DFT (PBEsol) run on Li5NBr2 (space group Immm), (010) surface, 6.0 Å film finished: specific surface energy = 0.35 J m-2
DFT (PBEsol) run on ZrNi2In5 (space group I4/mmm), (100) surface, 10.8 Å film finished: specific surface energy = 1.16 J m-2
DFT (PBEsol) run on monoclinic MgPb2SnSe4(0 1 0) (space group C2/m), 4.2 Å thick finished: specific surface energy = 0.25 J m-2
DFT (r2SCAN) run on tetragonal Cd4MnS4Se(1 0 0) (space group I-4), 4.6 Å thick finished: specific surface energy = 0.67 J m-2
hybrid DFT (HSE06) run on hexagonal YbNiAl(10-10) (space group P-62m), 17.1 Å thick (remark: doubtful: it includes the strain energy of another functional's geometry) finished: specific surface energy = 1.07 J m-2
DFT (PBEsol) run on orthorhombic Ca3CrN3(0 0 1) (space group Cmcm), 12.5 Å thick finished: specific surface energy = 0.85 J m-2
hybrid DFT (HSE06) run on orthorhombic IrF4(0 1 0) (space group Fdd2), 16.7 Å thick finished: specific surface energy = 0.67 J m-2
MACE-MPA-0 (machine-learned potential) run on monoclinic Ca2Ni2Ga3(1 0 0) (space group C2/m), 8.9 Å thick finished: specific surface energy = 0.84 J m-2
hybrid DFT (HSE06) run on orthorhombic RaAg2SiSe4(0 0 1) (space group I222), 8.4 Å thick finished: specific surface energy = 0.25 J m-2
r2SCAN+SOC run on monoclinic W5Ag2(1 1 0) (space group C2/m), 13.1 Å thick (remark: doubtful: it includes the strain energy of another functional's geometry) finished: specific surface energy = 2.84 J m-2
LAK run on SrCaGe (space group P4/nmm), (100) surface, 7.3 Å film (remark: doubtful: it includes the strain energy of another functional's geometry) finished: specific surface energy = 0.71 J m-2
PET-MAD-S 1.6 (machine-learned potential) run on Au2Ga2Sn (space group P63/mmc), (0001) surface, 6.4 Å film finished: specific surface energy = 0.73 J m-2
PET-OMat-S (machine-learned potential) run on hexagonal Au2Cu3In(10-10) (space group P-62m), 8.5 Å thick finished: specific surface energy = 0.97 J m-2
HISS+SOC run on monoclinic SrCuInSe3(0 1 0) (space group P2_1/m), 6.1 Å thick (remark: doubtful: it includes the strain energy of another functional's geometry) finished: specific surface energy = 0.56 J m-2
DFT (PBEsol) run on Mn5Ni (space group P-62m), (10-10) surface, 11.1 Å film (remark: doubtful) finished: specific surface energy = 3.29 J m-2
r2SCAN+SOC run on orthorhombic Y2CuTe(1 0 0) (space group Cmcm), 8.1 Å thick (remark: doubtful: it includes the strain energy of another functional's geometry) finished: specific surface energy = 0.98 J m-2
vdW-DF2 run on trigonal ordered InP0.5As0.25Sb0.25(11-20) (space group P3m1), 6.4 Å thick (remark: doubtful: it includes the strain energy of another functional's geometry) finished: specific surface energy = 0.40 J m-2
hybrid DFT (HSE06) run on tetragonal Ti5Ru4Rh(1 0 1) (space group P4/mmm), 12.0 Å thick (remark: doubtful: it includes the strain energy of another functional's geometry) finished: specific surface energy = 3.00 J m-2
r2SCAN+SOC run on SrCuGe (space group P63/mmc), (11-20) surface, 4.1 Å film (remark: doubtful: it includes the strain energy of another functional's geometry) finished: specific surface energy = 0.97 J m-2
PET-OMat-S (machine-learned potential) run on orthorhombic BeZnS2(0 1 0) (space group Pmn2_1), 14.5 Å thick finished: specific surface energy = 0.47 J m-2
DFT (r2SCAN) run on Ti2TaMo3 (space group P4mm), (110) surface, 8.9 Å film finished: specific surface energy = 2.40 J m-2
PET-MAD-S 1.6+D3(BJ) (machine-learned potential) run on α-cristobalite SiO2(1 0 1), 8.2 Å thick finished: specific surface energy = 1.27 J m-2 [measured: SiO2 (amorphous): mean surface energy 0.26 J/m² (296 K, total surface energy, anhydrous, heat of solution)]
hybrid DFT (HSE06) run on monoclinic TiMnO4(0 0 1) (space group P2/c), 4.9 Å thick (remark: not the ground state) finished: specific surface energy = 1.16 J m-2
r2SCAN+SOC run on tetragonal ordered Ta0.8Nb0.2C(0 0 1) (space group I4/m), 8.9 Å thick (remark: doubtful: it includes the strain energy of another functional's geometry) finished: specific surface energy = 1.61 J m-2